LDA predicts that orthorhombic CdHg2STe2(010) (Cmc2_1) (thickness t = 7.7 Å) has a computed energy band gap of 0.96 eV.
Experiment gives bulk Ti2AlC (MAX phase, P63/mmc) a band gap of 0 eV (a metal, no gap). GGA-PBEsol gives rhombohedral Ti2AlC(11-20) (R3m) (thickness t = 6.1 Å) a computed energy band gap of 0.00 eV.
r²SCAN gives orthorhombic Ta3Ti2WRu6 (Imm2) a computed energy band gap of 0.00 eV.
SG4 predicts that tetragonal In2GeSTe2(110) (I4mm) (thickness t = 8.9 Å) has a computed energy band gap of 0.00 eV.